Simulation summary

Formula  Case  Theory  Remark  Result
gas-phase dissociative ionization e⁻ + CoCp(CO) → Co(CO)⁺ + Cp + 2 e⁻  -  r²SCAN-D4//ωB97X-D3(BJ)  not checked against measurements  thermochemical threshold energy at 0 K 11.14 eV
amorphous Ga-Zn oxide (Ga:Zn = 1:2)  O atom (bonded to 3 Zn; 2.87 Å from the defect) at interstitial H (charge +1; as a hydroxyl; nearest metals Ga at 2.4 Å, Zn at 2.4 Å, Zn at 2.4 Å, Zn at 2.7 Å and Zn at 2.9 Å)  LAK on r²SCAN geometries  such values missed their lab check; a learned potential made the glass; includes a lasting rearrangement of the glass  quadrupole coupling C_Q of ¹⁷O 4.52 MHz